When ZrTi<sub>3</sub>N<sub>4</sub> (Pm-3m) is calculated with GGA-PBEsol, the density is 6.018 g/cm³, the mean distance to the nearest neighbour is 2.157 Å, the lattice constant a is 4.313 Å and the mean distance from the Ti site to its 6 nearest neighbours is 2.157 Å.